At the HSE06 level, orthorhombic AgZn2AlSe2S2 in Fmm2, No. 42 (remark: doubtful: it includes the strain energy of another functional's geometry) shows an AgZn2AlSe4–AgZn2AlS4 mixing energy (I-42m endmembers as reference) of 7.969 meV/atom.
According to HSE06, monoclinic AgZn2AlSeS3 in Cm, No. 8 (remark: doubtful: it includes the strain energy of another functional's geometry) has an AgZn2AlSe4–AgZn2AlS4 mixing energy (I-42m endmembers as reference) of 3.980 meV/atom.